r²SCAN run on Mg8Cd8Sn16P31N(011) (P1, no. 1) finished: surface energy per unit area = 0.8 J/m²
r2SCAN+rVV10 run on CsTaWN4 (P31m) finished: magnetic moment per atom = 0.0 μB per atom
r2SCAN+rVV10 run on Sr6WO6F6 (R-3) finished: formation energy per atom = -3.6 eV per atom
r2SCAN+rVV10 run on Cs7Zn12InSe16 (Cm, no. 8) finished: formation energy per atom = -1.0 eV per atom
r²SCAN run on Rb2TeO4 (C2/m) finished: EST(h⁺) = 0.95 eV, depth of the hole polaron level = 2.58 eV
HSE06 run on NaBa3Cu2Se3F3 (Pmmn, no. 59) finished: formation energy per atom = -2.3 eV per atom
r²SCAN run on AgRu(SO4)2(001) (C2/m, no. 12) finished: surface energy per unit area = 0.4 J/m²
r²SCAN run on Ba7LaZn4W4O24 (P-43m) (remark: the magnetic order is undecided) finished: highest magnetic moment on any atom = 0.10 μB, μ0M = 0.02 T, abs((N_↑ − N_↓)/(N_↑ + N_↓)) at EF = 73 %